Simulation summary

DFT-r2SCAN gives a-In-Ga-Zn-O (In:Ga:Zn = 2:3:1) containing an F_i defect (charge -1, as a fluoride ion, with F bonded to Zn at 2.10 Å, In at 2.18 Å, In at 2.55 Å, In at 2.63 Å) (remark: a learned potential made the glass) an ω_max of the defect (harmonic, host fixed) of 345 1/cm and a Bader effective charge of that F of -0.80 e.
DFT-HSE06 predicts that a complex of an O self-interstitial and an O self-interstitial in α-Al2O3 (No. 167) (charge +2, spin 1, about C1 symmetry, nucleus: Al with 6 O at 1.83 to 2.00 Å, 1.86 Å from the atom with the most spin) (remark: the isotropic part lacks core polarization) has a ²⁷Al Fermi contact coupling A_iso of -9.74 MHz and an axial part b of the aluminum-27 hyperfine interaction (A∥ = A_iso + 2b) of 0.66 MHz.
harmonic transition-state theory on r2SCAN+rVV10//rev-vdW-DF2 predicts that the surface reaction SiIOC(CH3)(CHC(CH3)(O))(ads) → acac(ads) + SiI(ads) on NiSi2(111) with Si termination (acac: acetylacetonate) (remark: the same calculation in rev-vdW-DF2 missed its lab check on barriers) has a log10 kf(200 °C) in s⁻¹ of 0.0, a log10 kf(300 °C) in s⁻¹ of 2.5, a log10 kf(400 °C) in s⁻¹ of 4.2 and a lg(k_rev/s⁻¹) at 300 °C, site-normalised, unit coverages of 6.9.
r2SCAN molecular dynamics gives one impact of a neutral 4 eV Xe atom on clean (111) surface of platinum (angle to normal: 45°, impact parameters: 1.34 Å and 1.03 Å (two top-layer Pt atoms), slab temperature: 0 K) (remark: one trajectory, not a mean) a maximum penetration depth of Xe below the topmost surface atom (negative if above it) of -1.90 Å, a r_min(projectile–Pt) over the trajectory of 2.39 Å and a max. recoil KE of any Pt slab atom of 0.47 eV.
HSE06 at r2SCAN's lattice gives a complex of K in an interstitial position and a B dopant on a Si site in alpha-quartz SiO2 (charge 0, C1 symmetry, local vibrational mode: the highest of 2, in a phonon gap) (remark: its lab check passed, but had no case like this; the structure may be metastable in r2SCAN) a ν_harm of 981 1/cm.
LAK on r2SCAN geometries gives germanium (space group Fd-3m) substitutionally doped with indium to 6.8×10²⁰ atoms/cm³ (1.56 atomic percent) (regularly spaced neutral dopants, constrained to the pristine r2SCAN cell, no SO coupling, CBM assigned to the L point) (remark: not checked against measurements) a Fermi level depth below the valence band maximum (undoped host, rigid-band approximation, same hole concentration) of 0.322 eV and a D(EF) for rigid bands of the pure host at matched hole density of 3.5e+21 per eV per cm³.
HSE06+D3(BJ) + transition-state theory with a kT/h prefactor gives V_S near the a-HfO2/1L-MoS2 interface (1.5 Å into the monolayer MoS2 from interface 1, total charge +1, reaction: H in the S vacancy → the vacancy + H on a nearby anion) (remark: one path at one site in one model; the products have a lower arrangement; not checked against measurements) a zero-point-corrected log10 of the reverse reaction rate in s⁻¹ at 125 °C of -21.7 and a zero-point-corrected log10 of the reverse reaction rate in s⁻¹ at 400 °C of -7.3.
r2SCAN+rVV10 gives a loss peak (mostly the antisymmetric Ge-H stretch of GeH2 bonded to two Ge) in the infrared difference spectrum (after less before, reacting groups only, field normal to the surface, 20 cm-1 line width) of the step H* + H* → H2(g) (with both atoms from the first of two neighbouring top atoms that aren't dimerised (GeH-H and GeH-H); each site atom also has an outer H) on H-terminated Ge(001)-(2×1) (slab model with a cell area of 2.6 nm²) (remark: the product may have lower forms) a ν̃_harm of 2111 1/cm.